{"compound": "amorphous HfO2 with 6.7 OH per nm²", "system": "reaction HfCl4 → HfCl3* + Cl* at a full inhibitor layer of imidazole (bound by imidazole + OH* → C3H3N2* + H2O; 3.3 per nm²), 1.19 nm² cell, gas at 10 Pa", "method": "transition-state theory on ωB97M-V//r²SCAN+rVV10", "remark": "not checked against measurements; from a constrained structure, not a true saddle; one patch of a glass that a learned potential made; the product can fall back, so it assumes a further step that takes 1 s; with estimated vibrations", "log10 of the net rate per site in s⁻¹, ignoring competing reactions (150 °C)": -2.5, "log10 of the net rate per site in s⁻¹, ignoring competing reactions (250 °C)": -1.8, "log10 of the net rate per site in s⁻¹, ignoring competing reactions (350 °C)": -1.3}
{"compound": "TiN (100), bare", "system": "reaction MoO2Cl2 → MoO2Cl2* (between the inhibitors) at a full inhibitor layer of butylsilane (bound by SiH3(nBu) → SiC4H11* + ½ H2; 5.6 per nm²), 1.78 nm² cell, gas at 10 Pa", "method": "transition-state theory on rev-vdW-DF2//r²SCAN+rVV10", "remark": "not checked against measurements; from a constrained structure, not a true saddle; the reference layer relaxed to a lower form; the top may be a constrained point on the way into the layer; with estimated vibrations", "log10 of the net rate per site in s⁻¹, ignoring competing reactions (250 °C)": -30.4, "log10 of the net rate per site in s⁻¹, ignoring competing reactions (400 °C)": -23.7, "log10 of the net rate per site in s⁻¹, ignoring competing reactions (550 °C)": -19.4}
{"compound": "a-SiO2 slab with 4.1 surface OH per nm²", "system": "reaction O-H* + MoO2Cl2 → O-MoO2Cl* + HCl at a full inhibitor layer of (dimethylamino)dimethyl(octyl)silane (bound by SiMe2(nOct)(NMe2) + H* → SiC10H23* + C2H7N; 2.8 per nm²), 1.45 nm² cell, gas at 10 Pa", "method": "transition-state theory on optB88-vdW//r²SCAN+rVV10", "remark": "not checked against measurements; an unconfirmed saddle; one patch of a glass that a learned potential made; the slab has a lower form; with estimated vibrations", "Arrhenius activation energy of the reaction from the adsorbed state (400 °C) [eV]": 2.39, "log10 of the rate constant of the reaction from the adsorbed state in s⁻¹ (400 °C)": -5.5, "log10 of the reverse rate constant in s⁻¹ (400 °C)": 9.0, "log10 of the reaction probability per collision (400 °C)": -16.7}
{"compound": "bare W(110) slab", "system": "reaction [C4H9S]* + ZrCp(NMe2)3 → NMe2* + [C4H9S]Zr(C5H5)(NMe2)2 (ZrCp(NMe2)3 = (cyclopentadienyl)tris(dimethylamido)zirconium) at a full inhibitor layer of butanethiol (bound by BuSH → C4H9S* + ½ H2; 6.1 per nm²), less one molecule per cell,, 1.48 nm² cell, gas at 10 Pa", "method": "transition-state theory on rev-vdW-DF2//r²SCAN+rVV10", "remark": "not checked against measurements; from a constrained structure, not a true saddle; the final products' energy is unknown; the reference layer relaxed to a lower form; with estimated vibrations", "log10 of the net rate per site in s⁻¹, ignoring competing reactions (150 °C)": -80.1, "log10 of the net rate per site in s⁻¹, ignoring competing reactions (250 °C)": -66.1, "log10 of the net rate per site in s⁻¹, ignoring competing reactions (350 °C)": -56.7}